Cl-terminated Si(100)-(2×1), one Cl per surface dimer atom, (1-ethyl-1,4-cyclohexadiene)(ethylbenzene)ruthenium adsorbed, 1.18 nm² periodic slab model / r2SCAN+rVV10 (remark: an electron probably moves on adsorption; crowded by its periodic images) / minimum H(molecule)–Cl(surface) distance: 2.76 Å / maximum Ru-C bond elongation upon adsorption: 4 %
β-Si3N4(0001) with 6.0 Cl and 6.0 NH per nm², bis(ethylcyclopentadienyl)ruthenium adsorbed, 1.50 nm² cell / r2SCAN+rVV10 / minimum H(molecule)–Cl(surface) distance: 2.80 Å / net QTAIM (Bader) charge of the adsorbed species: 0.00 e